Calculated properties

Task: estimate the PBEsol result for Zr on Al's site paired with one Al vacancy in ZrAl<sub>3</sub> (No. 139) (Strukturbericht D0_23) (remark: the same calculation in r2SCAN missed its lab check on diffusion in compounds).
Answer: E<sub>f</sub>,eff (300 °C, stoichiometric composition) 3.10 eV

Q: What does scalar-relativistic ωB97M-V give for a free pair of neutral aluminum and potassium atoms (zero of energy at infinitely separated atoms, lowest electronic state obtained) (remark: not checked against measurements)?
A: The interatomic potential at 0.4 Å is 1165.3 eV, the interatomic potential at 0.45 Å is 844.9 eV, the interatomic potential at 0.5 Å is 624.7 eV, the interatomic potential at 0.6 Å is 366.5 eV, the interatomic potential at 0.7 Å is 234.0 eV and the interatomic potential at 0.8 Å is 159.9 eV.